r²SCAN+rVV10 run on F6 Hf1 Mn1 (Fm3̄m, #225), substitutional Nb impurity at the Hf site, 1 out of 4 finished: net μ_spin per cell = 21 μ_B, maximum site-projected spin moment = 4.435 μ_B
r2SCAN run on PBr5 (Pbcm), neutral Br vacancy (site 1 of 4), 48-atom cell finished: net μ_spin per cell = 1.002 μ_B, maximum site-projected spin moment = 0.179 μ_B
r²SCAN+D3(BJ) run on zirconium(IV) molybdate (P3̄m1, #164), substitutional Cu impurity at the Mo site, 16.7% Cu-doped finished: net μ_spin per cell = 5 μ_B, maximum site-projected spin moment = 1.321 μ_B
PBEsol run on B6 Cr1 V2 (P6/mmm, #191), substitutional Zr impurity at the vanadium site, 1 out of 12 (remark: doubtful) finished: net μ_spin per cell = 5.694 μ_B